Computed values

Cu2PdY3 (space group P4/mmm, no. 123) was studied in r²SCAN (remark: metallic, and in good metals electrons carry most of the heat), where its electronic thermal conductivity by Wiedemann Franz at 300 K equals 28 W/(m K), its bulk over shear modulus equals 2.28, its longitudinal sound speed equals 4.42 km/s, its transverse sound speed equals 2.33 km/s, its mean sound speed equals 2.60 km/s, its Debye temperature equals 281 K and its minimum lattice thermal conductivity equals 0.66 W/(m K).

Zn2Cu2Ti (space group Immm, no. 71) was studied in r²SCAN, where its mean Bader charge (Ti) equals 1.17 e, its mean Bader charge (Cu) equals -0.26 e and its mean Bader charge (Zn) equals -0.33 e.